At the DFT-r2SCAN level, Ta$_{2}$MgO$_{6}$ (Pmn2$_{1}$) (temp. 300 K) shows a median free path (heat carriers) of 14 nm, a median speed (heat carriers) of 2.9 km/s and a median lifetime (heat carriers) of 4.4 ps.
According to r2SCAN+U, RhMnTeO$_{6}$ (P-31c) (temp. 300 K) has a median free path (heat carriers) of 39 nm, a median speed (heat carriers) of 3.2 km/s and a median lifetime (heat carriers) of 11 ps.
At the DFT-r2SCAN level, CuYb$_{2}$Ge$_{4}$O$_{12}$ (P-1) (temp. 600 K) shows a median free path (heat carriers) of 14 nm, a median speed (heat carriers) of 2.6 km/s and a median lifetime (heat carriers) of 4.8 ps.
According to r2SCAN+rVV10, TbTlSe$_{2}$ (R-3m) (temp. 600 K) has a median free path (heat carriers) of 3.7 nm, a median speed (heat carriers) of 1.6 km/s and a median lifetime (heat carriers) of 2.8 ps.
At the DFT-r2SCAN level, CuHoS$_{2}$ (Pnma) (temp. 300 K) shows a median free path (heat carriers) of 37 nm, a median speed (heat carriers) of 2.2 km/s and a median lifetime (heat carriers) of 15 ps.
At the DFT-r2SCAN level, beta-SnB$_{4}$O$_{7}$ (temp. 600 K) shows a median free path (heat carriers) of 2.4 nm, a median speed (heat carriers) of 2.7 km/s and a median lifetime (heat carriers) of 0.88 ps.
At the DFT-r2SCAN level, RbNbO3 (P-1) (at 300 K) shows a median free path (heat carriers) of 1.5 nm, a median speed (heat carriers) of 1.8 km/s and a median lifetime (heat carriers) of 0.97 ps.
According to DFT-r2SCAN, InHg$_{2}$CuS$_{4}$ (Pmn2$_{1}$) (temp. 300 K) has a median free path (heat carriers) of 12 nm, a median speed (heat carriers) of 1.5 km/s and a median lifetime (heat carriers) of 12 ps.
At the DFT-r2SCAN level, Cu$_{2}$GeS$_{3}$ (Cmc2$_{1}$) (temp. 300 K) shows a median free path (heat carriers) of 150 nm, a median speed (heat carriers) of 2.6 km/s and a median lifetime (heat carriers) of 51 ps.
According to r2SCAN+U, CuMnP$_{2}$O$_{8}$ (P2$_{1}$/m) (temp. 300 K) has a median free path (heat carriers) of 9.0 nm, a median speed (heat carriers) of 2.6 km/s and a median lifetime (heat carriers) of 3.1 ps.
At the r2SCAN+rVV10 level, Ga$_{4}$CdSb$_{4}$S (R3m) (temp. 600 K) shows a median free path (heat carriers) of 62 nm, a median speed (heat carriers) of 2.1 km/s and a median lifetime (heat carriers) of 32 ps.
According to r2SCAN+rVV10, Ba$_{6}$TeSe$_{3}$S$_{2}$ (C2/m) (temp. 300 K) has a median free path (heat carriers) of 38 nm, a median speed (heat carriers) of 1.8 km/s and a median lifetime (heat carriers) of 18 ps.
According to DFT-r2SCAN, Ba$_{2}$Si$_{3}$O$_{8}$ (P2$_{1}$/c) (temp. 300 K) has a median free path (heat carriers) of 11 nm, a median speed (heat carriers) of 2.3 km/s and a median lifetime (heat carriers) of 4.7 ps.
At the r2SCAN+U level, CaMgCoF6 (P-31c) (at 300 K) shows a median free path (heat carriers) of 28 nm, a median speed (heat carriers) of 2.9 km/s and a median lifetime (heat carriers) of 7.9 ps.
At the r2SCAN+rVV10 level, Mg$_{2}$Sr$_{2}$Sb$_{3}$ (C2/m) (temp. 300 K) shows a median free path (heat carriers) of 24 nm, a median speed (heat carriers) of 1.9 km/s and a median lifetime (heat carriers) of 12 ps.
At the r2SCAN+rVV10 level, Cd$_{4}$CsP$_{3}$ (P4/mmm) (temp. 300 K) shows a median free path (heat carriers) of 10 nm, a median speed (heat carriers) of 1.5 km/s and a median lifetime (heat carriers) of 8.3 ps.
At the DFT-r2SCAN level, BaMnAsF (P4/nmm) (at 300 K) shows a median free path (heat carriers) of 33 nm, a median speed (heat carriers) of 2.0 km/s and a median lifetime (heat carriers) of 15 ps.
At the DFT-r2SCAN level, Al$_{4}$CaO$_{7}$ (C2/c) (temp. 600 K) shows a median free path (heat carriers) of 12 nm, a median speed (heat carriers) of 3.8 km/s and a median lifetime (heat carriers) of 2.6 ps.
At the DFT-r2SCAN level, Ba$_{2}$PdP$_{2}$O$_{8}$ (C2/m) (temp. 300 K) shows a median free path (heat carriers) of 35 nm, a median speed (heat carriers) of 2.5 km/s and a median lifetime (heat carriers) of 13 ps.
According to DFT-r2SCAN, TlLi$_{4}$F$_{7}$ (F-43m) (temp. 300 K) has a median free path (heat carriers) of 17 nm, a median speed (heat carriers) of 1.9 km/s and a median lifetime (heat carriers) of 9.7 ps.
At the DFT-r2SCAN level, CdCu$_{2}$SiS$_{4}$ (I-42m) (temp. 600 K) shows a median free path (heat carriers) of 52 nm, a median speed (heat carriers) of 2.5 km/s and a median lifetime (heat carriers) of 20 ps.
At the DFT-r2SCAN level, AlPtTa (F-43m) (temp. 600 K) shows a median free path (heat carriers) of 76 nm, a median speed (heat carriers) of 2.3 km/s and a median lifetime (heat carriers) of 32 ps.
At the r2SCAN+U level, Ni$_{9}$O$_{10}$ (P-1) (temp. 600 K) shows a median free path (heat carriers) of 24 nm, a median speed (heat carriers) of 3.6 km/s and a median lifetime (heat carriers) of 5.7 ps.
According to r2SCAN+rVV10, KZnSb (P63/mmc) (at 300 K) has a median free path (heat carriers) of 24 nm, a median speed (heat carriers) of 2.3 km/s and a median lifetime (heat carriers) of 11 ps.
According to DFT-r2SCAN, wurtzite GaAs (P63mc) (at 600 K) has a median free path (heat carriers) of 63 nm, a median speed (heat carriers) of 2.6 km/s and a median lifetime (heat carriers) of 21 ps.
At the DFT-r2SCAN level, SrTlF$_{5}$ (C2/c) (temp. 300 K) shows a median free path (heat carriers) of 4.3 nm, a median speed (heat carriers) of 2.0 km/s and a median lifetime (heat carriers) of 2.1 ps.
According to r2SCAN+rVV10, NaH$_{6}$TeO$_{6}$F (R3) (temp. 300 K) has a median free path (heat carriers) of 15 nm, a median speed (heat carriers) of 2.5 km/s and a median lifetime (heat carriers) of 6.0 ps.
According to DFT-r2SCAN, Ta$_{2}$O$_{5}$ (Cmcm) (temp. 300 K) has a median free path (heat carriers) of 36 nm, a median speed (heat carriers) of 2.6 km/s and a median lifetime (heat carriers) of 12 ps.
According to DFT-r2SCAN, Ru$_{7}$TiO$_{16}$ (Immm) (temp. 300 K) has a median free path (heat carriers) of 83 nm, a median speed (heat carriers) of 4.1 km/s and a median lifetime (heat carriers) of 16 ps.
At the DFT-r2SCAN level, Bi$_{2}$NdO$_{4}$Br (P4/mmm) (temp. 600 K) shows a median free path (heat carriers) of 15 nm, a median speed (heat carriers) of 2.1 km/s and a median lifetime (heat carriers) of 6.9 ps.
According to DFT-r2SCAN, MgBe2Se3 (Cc) (at 300 K) has a median free path (heat carriers) of 150 nm, a median speed (heat carriers) of 2.7 km/s and a median lifetime (heat carriers) of 50 ps.
According to DFT-r2SCAN, Zr$_{3}$ScSb$_{2}$ (I4mm) (temp. 600 K) has a median free path (heat carriers) of 13 nm, a median speed (heat carriers) of 2.5 km/s and a median lifetime (heat carriers) of 4.8 ps.